First-principles data

Calculations on MoO2Cl2 adsorbed on a full inhibitor layer of benzoic acid (bound by PhCOOH + OH* → C7H5O2* + H2O; 3.4 per nm²), less one molecule per cell, on amorphous SiO2 with 4.1 OH per nm² (1.45 nm² cell) with transition-state theory on optB88-vdW//r²SCAN+rVV10 (remark: not checked against measurements; one patch of a glass that a learned potential made; the slab has a lower form; with estimated vibrations) yield an Arrhenius activation energy E$_{a}$,des for desorption of the intact molecule, T = 400 °C of 1.03 eV.

Calculations on tetrakis(dimethylamido)hafnium adsorbed on a full inhibitor layer of butanethiol (bound by BuSH → C4H9S* + H*; 0.8 per nm²) on bare amorphous HfO2 (1.19 nm² cell) with transition-state theory on optB88-vdW//r²SCAN+rVV10 (remark: not checked against measurements; one patch of a glass that a learned potential made; with estimated vibrations) yield an Arrhenius activation energy E$_{a}$,des for desorption of the intact molecule, T = 250 °C of 3.02 eV, a log10[k$_{des}$,mol (s⁻¹)] at 150 °C of -13.4, a log10[k$_{des}$,mol (s⁻¹)] at 250 °C of -6.5 and a log10[k$_{des}$,mol (s⁻¹)] at 350 °C of -1.8.

With transition-state theory on optB88-vdW//r²SCAN+rVV10, we obtain for MoCl5 adsorbed on a full inhibitor layer of aniline (bound by aniline → C6H6N* + ½ H2; 2.7 per nm²), less one molecule per cell, on bare tungsten(110) (slab cell with a surface area of 1.48 nm²) (remark: not checked against measurements; with estimated vibrations) an Arrhenius activation energy E$_{a}$,des for desorption of the intact molecule, T = 400 °C of 4.48 eV, a log10[k$_{des}$,mol (s⁻¹)] at 250 °C of -24.5, a log10[k$_{des}$,mol (s⁻¹)] at 400 °C of -14.9 and a log10[k$_{des}$,mol (s⁻¹)] at 550 °C of -8.8.

Calculations on tricarbonyl(trimethylenemethane)ruthenium adsorbed on a full inhibitor layer of acetone (bound by acetone → C3H5O* + ½ H2; 4.4 per nm²), less one molecule per cell, on bare ruthenium(0001) (slab cell with a surface area of 1.57 nm²) with transition-state theory on rev-vdW-DF2//r²SCAN+rVV10 (remark: not checked against measurements; it binds more strongly between the inhibitors; with estimated vibrations) yield an Arrhenius activation energy E$_{a}$,des for desorption of the intact molecule, T = 250 °C of 0.54 eV, a log10[k$_{des}$,mol (s⁻¹)] at 150 °C of 11.1 and a log10[k$_{des}$,mol (s⁻¹)] at 250 °C of 12.4.

Calculations on tricarbonyl(trimethylenemethane)ruthenium adsorbed on a full inhibitor layer of (dimethylamino)trimethylsilane (bound by SiMe3(NMe2) → SiC3H9* + C2H6N*; 1.1 per nm²), less one molecule per cell, on Mo(110) + (2×1)-O(3-fold hollow) at θ = 1/2 (slab cell with a surface area of 1.82 nm²) with transition-state theory on r²SCAN+rVV10 (remark: not checked against measurements; with estimated vibrations) yield an Arrhenius activation energy E$_{a}$,des for desorption of the intact molecule, T = 250 °C of 0.69 eV, a log₁₀ of the Arrhenius prefactor for desorption of the intact molecule, in s⁻¹, at 250 °C of 17.6, a log10[k$_{des}$,mol (s⁻¹)] at 150 °C of 9.4, a log10[k$_{des}$,mol (s⁻¹)] at 250 °C of 10.9 and a log10[k$_{des}$,mol (s⁻¹)] at 350 °C of 12.0.

Calculations on MoCl5 adsorbed on a full inhibitor layer of phenol (bound by phenol → C6H5O* + ½ H2; 5.6 per nm²) on clean (100)-oriented TiN surface (slab cell with a surface area of 1.78 nm²) with transition-state theory on rev-vdW-DF2//r²SCAN+rVV10 (remark: not checked against measurements; its electronic state is in doubt; the adsorbed precursor is ionized, so this holds only at about one per cell; with estimated vibrations) yield an Arrhenius activation energy E$_{a}$,des for desorption of the intact molecule, T = 400 °C of 0.91 eV, a log10[k$_{des}$,mol (s⁻¹)] at 250 °C of 8.1, a log10[k$_{des}$,mol (s⁻¹)] at 400 °C of 10.0 and a log10[k$_{des}$,mol (s⁻¹)] at 550 °C of 11.3.

Calculations on HfCl4 adsorbed on a full inhibitor layer of aniline (bound by aniline → aniline*; 0.9 per nm²) on amorphous Al2O3 with 7.2 F per nm² (1.11 nm² cell) with transition-state theory on rev-vdW-DF2//r²SCAN+rVV10 (remark: not checked against measurements; one patch of a glass that a learned potential made; the slab has a lower form; with estimated vibrations) yield an Arrhenius activation energy E$_{a}$,des for desorption of the intact molecule, T = 250 °C of 1.04 eV, a log10[k$_{des}$,mol (s⁻¹)] at 150 °C of 5.8, a log10[k$_{des}$,mol (s⁻¹)] at 250 °C of 8.1 and a log10[k$_{des}$,mol (s⁻¹)] at 350 °C of 9.7.

With transition-state theory on optB88-vdW//r²SCAN+rVV10, we obtain for tricarbonyl(1,3-cyclohexadiene)ruthenium adsorbed on a full inhibitor layer of acetic acid (bound by AcOH → C2H3O2* + ½ H2; 6.7 per nm²), less one molecule per cell, on bare copper(111) (slab cell with a surface area of 1.48 nm²) (remark: not checked against measurements; with estimated vibrations) an Arrhenius activation energy E$_{a}$,des for desorption of the intact molecule, T = 250 °C of 0.68 eV, a log10[k$_{des}$,mol (s⁻¹)] at 150 °C of 9.9, a log10[k$_{des}$,mol (s⁻¹)] at 250 °C of 11.5 and a log10[k$_{des}$,mol (s⁻¹)] at 350 °C of 12.5.